Simulation summary

Within TDDFT on the F centre (PBE0, in an embedded cluster), Ca1 F4 Rb2 in I4/mmm, tetragonal is found to have a mean F-center absorption energy (TDDFT) of 3.04 eV, a TD-DFT energy of the lowest component of the F-centre absorption band of 2.77 eV and a F-center band splitting (TDDFT) of 0.80 eV.

Within TDDFT on the F centre (PBE0, in an embedded cluster), ordered Rb0.5K0.5Cl in R-3m, rhombohedral is found to have a mean F-center absorption energy (TDDFT) of 2.35 eV, a TD-DFT energy of the lowest component of the F-centre absorption band of 2.35 eV and a F-center band splitting (TDDFT) of 0.00 eV.

Cl3 K2 Na1 in P-3m1, trigonal was studied in TDDFT on the F centre (PBE0, in an embedded cluster), where its mean F-center absorption energy (TDDFT) equals 2.59 eV, its TD-DFT energy of the lowest component of the F-centre absorption band equals 2.46 eV and its F-center band splitting (TDDFT) equals 0.19 eV.

Within TDDFT on the F centre (PBE0, in an embedded cluster), F1 Na3 S1 in Pnma, orthorhombic is found to have a mean F-center absorption energy (TDDFT) of 3.50 eV, a TD-DFT energy of the lowest component of the F-centre absorption band of 3.241 eV and a F-center band splitting (TDDFT) of 0.54 eV.

Within TDDFT on the F centre (PBE0, in an embedded cluster), I2 O1 Rb4 in I4/mmm, tetragonal is found to have a mean F-center absorption energy (TDDFT) of 1.89 eV, a TD-DFT energy of the lowest component of the F-centre absorption band of 1.82 eV and a F-center band splitting (TDDFT) of 0.20 eV.

Within TDDFT on the F centre (PBE0, in an embedded cluster), NaLiS in P4/nmm is found to have a mean F-center absorption energy (TDDFT) of 2.97 eV, a TD-DFT energy of the lowest component of the F-centre absorption band of 2.737 eV and a F-center band splitting (TDDFT) of 0.35 eV.

F7 Mg2 Na3 in I4/mmm, tetragonal was studied in TDDFT on the F centre (PBE0, in an embedded cluster), where its mean F-center absorption energy (TDDFT) equals 3.43 eV, its TD-DFT energy of the lowest component of the F-centre absorption band equals 3.20 eV and its F-center band splitting (TDDFT) equals 0.69 eV.

layered perovskite Rb2MgF4 was studied in TDDFT on the F centre (PBE0, in an embedded cluster), where its mean F-center absorption energy (TDDFT) equals 3.45 eV, its TD-DFT energy of the lowest component of the F-centre absorption band equals 3.388 eV and its F-center band splitting (TDDFT) equals 0.17 eV.

Within TDDFT on the F centre (PBE0, in an embedded cluster), Li1 Na1 O1 in P4/nmm, tetragonal is found to have a mean F-center absorption energy (TDDFT) of 4.24 eV, a TD-DFT energy of the lowest component of the F-centre absorption band of 3.99 eV and a F-center band splitting (TDDFT) of 0.37 eV.

I1 Na3 S1 in Pnma, orthorhombic was studied in TDDFT on the F centre (PBE0, in an embedded cluster), where its mean F-center absorption energy (TDDFT) equals 2.08 eV, its TD-DFT energy of the lowest component of the F-centre absorption band equals 2.023 eV and its F-center band splitting (TDDFT) equals 0.09 eV.

Within TDDFT on the F centre (PBE0, in an embedded cluster), Mg1 S1 in F-43m, cubic is found to have a mean F-center absorption energy (TDDFT) of 2.96 eV, a TD-DFT energy of the lowest component of the F-centre absorption band of 2.961 eV and a F-center band splitting (TDDFT) of 0.00 eV.

Within TDDFT on the F centre (PBE0, in an embedded cluster), K1 Li1 Te1 in P4/nmm, tetragonal is found to have a mean F-center absorption energy (TDDFT) of 2.19 eV, a TD-DFT energy of the lowest component of the F-centre absorption band of 2.048 eV and a F-center band splitting (TDDFT) of 0.21 eV.

Within TDDFT on the F centre (PBE0, in an embedded cluster), Al6 Mg4 O12 Se1 in I-43m, cubic is found to have a mean F-center absorption energy (TDDFT) of 3.12 eV, a TD-DFT energy of the lowest component of the F-centre absorption band of 3.121 eV and a F-center band splitting (TDDFT) of 0.00 eV.

Within TDDFT on the F centre (PBE0, in an embedded cluster), Al6 O12 Se1 Sr4 in I-43m, cubic is found to have a mean F-center absorption energy (TDDFT) of 2.35 eV, a TD-DFT energy of the lowest component of the F-centre absorption band of 2.347 eV and a F-center band splitting (TDDFT) of 0.00 eV.

Within TDDFT on the F centre (PBE0, in an embedded cluster), I2 K2 O1 Rb2 in I4/mmm, tetragonal is found to have a mean F-center absorption energy (TDDFT) of 1.99 eV, a TD-DFT energy of the lowest component of the F-centre absorption band of 1.949 eV and a F-center band splitting (TDDFT) of 0.13 eV.

matlockite-type SrClF in P4/nmm was studied in TDDFT on the F centre (PBE0, in an embedded cluster), where its mean F-center absorption energy (TDDFT) equals 3.00 eV, its TD-DFT energy of the lowest component of the F-centre absorption band equals 2.799 eV and its F-center band splitting (TDDFT) equals 0.62 eV.